* 4H-silicon carbide, fluorine-vacancy pair (FC–VC), ground-state configuration in each charge state: HSE06 (remark: not checked against measurements) ε(0/1−) − Ev 2.22 eV, pressure dependence of the (0/-1) level above EV, d(ET − EV)/dP -2 meV/GPa, pressure coefficient of the (0/-1) transition level relative to the conduction band, as depth below the CBM 4 meV/GPa